r²SCAN+SOC gives Ba3ZnInGe2 [C2/c] a density of states within about 0.4 eV of the Fermi energy of 0.521 states/eV per atom. MACE-MPA-0 (machine-learned potential) gives Ta3Zr2Si4 [P21/c] an incompressibility of 193 GPa. r2SCAN gives a Ga-for-Al substitution (next to 2 Co and 6 Ru) in Al3CoRu2 [Fmmm] (on 1 of 12 sublattice sites) a ΔE_sub of 0.7 eV. LDA predicts that YAgS2 [P-421m] has a harmonic mean of the directional hole effective masses of 0.587 m_0. HSE06 predicts that Nb20Ta11ScC16 [P3m1] has a density of states within about 0.4 eV of the Fermi energy of 0.258 states/eV per atom. PBEsol gives Al2FeRu [Fm-3m] a formation enthalpy of -0.5 eV atom⁻¹. PET-OMat-S (machine-learned potential) gives the (110) surface of TiCoAgAl [P4mm] (16.1 Å film) a γ_surf of 1.4 J/m². r2SCAN predicts that Pt substituting for Cu in Rh2CuAl [Fm-3m] (1 in 8) has a density of states within about 0.4 eV of the Fermi energy of 0.873 states/eV per atom. optPBE-vdW predicts that a zinc metasilicate(11-20) slab [R3m] (6.3 Å slab) has an ionization potential of 6.6 eV. WC gives neutral antisite S on the Au sublattice in AuV4C2S [P-6m2] (32-atom supercell, referenced to the pure elements) (remark: doubtful: it includes the strain energy of another functional's geometry) an energy of formation of -0.5 eV. LDA predicts that a Bi-for-Se substitution (site 3 of 5) in Sn4Pb2SSe5 [P1] (on 1 of 10 sublattice sites) has a ΔE_sub of 1.5 eV. r2SCAN predicts that a Pt-for-Pd substitution in PdTiTe4 [P-3m1] (on 1 of 4 sublattice sites) (remark: doubtful: it includes the strain energy of another functional's geometry) has a ΔE_sub of -0.4 eV. HSE06 predicts that an Al2InP2Sb(11-20) slab [P3m1] (8.1 Å slab) has an ionization potential of 5.3 eV. LDA gives AgRhCa2N [P4/mmm] a volume per atom of 18 A^3/atom. r²SCAN+SOC gives Ir11PdSc3La6Sb9 [C222] a density of states within about 0.4 eV of the Fermi energy of 0.590 states/eV per atom. PBEsol predicts that VAsTe [Immm] has a total magnetic moment per atom of 0.2 μ_B/atom. HSEsol predicts that a neutral Ti vacancy in AgTi2ZrN [P4/mmm] (30-site supercell) has a density of states within about 0.4 eV of the Fermi energy of 0.529 states/eV per atom. MS0 gives a Ru-for-Sn substitution in CZTS [I-42m] (on 1 of 4 sublattice sites) a theoretical largest energy gap near the Fermi level of 0.486 eV and a theoretical highest occupied to lowest unoccupied eigenvalue gap of 0.486 eV. HSE06 predicts that In4Ba3Ge2 [C2/m] has a theoretical energy gap of 0.0 eV. PBEsol gives AlLu2LaO6 [Pmn21] a volume per atom of 13 A^3/atom. LDA gives a neutral S vacancy (site 2 of 3) in a sheet of ZnPS3 (30-atom cell) (remark: doubtful) a CBM depth below vacuum of 4.0 eV. vdW-DF3-opt2 gives In2B25P27 [R3m] (well-separated dopants) (remark: doubtful: it includes the strain energy of another functional's geometry) a defect–defect interaction energy (negative if attractive) of -0.952 eV. LDA predicts that TiMnRuSn [F-43m] has a density of states within about 0.2 eV of the Fermi energy of 0.799 states/eV per atom, a Fermi-surface average of v_F of 1.898 10⁵ m/s, a degree of spin polarisation around E_F of -76.73 % and a largest on-site spin moment of 0.952 μB. r2SCAN predicts that a neutral Ti vacancy in Ti3Ta2Ge3 [P63/mcm] (32-atom cell) has an average nearest-neighbor outward relaxation at the defect site of -0.090 Å and a maximum displacement of a host atom from its unrelaxed position of 0.150 Å.